When a missing Pd atom in orthorhombic PdS2 (at the allowed chemical potentials that minimize its formation energy) is calculated with r2SCAN+rVV10 with HSE06 band edges (remark: further charges may be stable), the E_form (E_F at midgap) is 0.87 eV. We ran r2SCAN with HSE06 band edges on substitutional Cl on the O site in InO (I4/mmm) (at the allowed chemical potentials that minimize its formation energy) and found that its E_form (E_F at midgap) is 1.09 eV.